DFT results

Calculations on one impact of a neutral 25 eV Ar atom on Si(100)-(2×1), with one H on each dimer atom, after 3.4 exchanges per nm² of H for F (incident along the normal, on a line that passes 1.44 Å from F 1.5 Å above the top and 1.75 Å from Si at the top, slab at 0 K) with r2SCAN molecular dynamics (remark: one trajectory, not a mean) yield an Ar projectile depth at deepest penetration (from the topmost host atom, positive downward) of 0.81 Å, a minimum projectile–F distance along the trajectory of 1.82 Å, a minimum projectile–H distance along the trajectory of 2.48 Å, a minimum projectile–Si distance along the trajectory of 1.83 Å, a peak recoil kinetic energy of any single Si atom in the slab of 2.32 eV and a peak recoil kinetic energy of any single H atom in the slab of 0.24 eV.